Formula; Symmetry; Functional; Result
K2TeO4; Cmce, No. 64; DFT-r2SCAN; net magnetization 0.0 μ_B/atom
Na2Mn2Si2O7; P21/c, No. 14; r²SCAN+U; "ρ 3.23 g/cc; E_hull (compound itself excluded from the hull) 3 meV per atom"
LuY7Ni4F32; Cm; r²SCAN+U; mean atomic volume 13 Å³/atom
A-Gd2O3; -; DFT-r2SCAN; net magnetization 0.0 μ_B/atom